Q: What does HSE06-D3(BJ)//r2SCAN+rVV10 give for the etch step *Hf + *OH + HF(g) + HF(g) → *Hf-F + HF(g) + H2O(g) (HF turning OH into H2O, with a second HF as the proton's relay) on hydroxylated m-HfO2(-111) with terminal and bridging OH coverages of 2.3 and 2.3 nm⁻², respectively (periodic surface cell, 1.31 nm² in area) (remark: not checked against measurements; a better way to the gas may need less)?
A: The desorption energy of both gaseous products is 2.28 eV.